In<sub>3</sub>GaSe<sub>4</sub> (R3m, #160) by MACE-MPA-0+D3(BJ) (machine-learned potential) → V/N 28.9 Å3/atom